[r2SCAN+SOC] LiSr₂Be(B₂O₅)(BO₃) (P2₁/c): valence spin splitting = 0.00 meV, valence spin splitting coefficient α = 0.00 eV Å, conduction spin splitting = 0.00 meV, conduction spin splitting coefficient α = 0.00 eV Å
[r²SCAN] La2MgIn2 (P4/mbm): plasma frequency = 2.75 eV, rms Fermi velocity = 3.52 ×10⁵ m/s, resistivity times mean free path = 24.7 ×10⁻¹⁶ Ω m², lowest plasma frequency = 2.16 eV, highest plasma frequency = 3.00 eV, resistivity times mean free path along best axis = 21.1 ×10⁻¹⁶ Ω m²
[r²SCAN] LaIrSi₃ (I4mm): mean Bader charge (La) = 1.57 e, mean Bader charge (Ir) = -2.14 e, mean Bader charge (Si) = 0.19 e
[r2SCAN+rVV10] C24H28N2 (P-1): electron effective mass = 1.50 m_e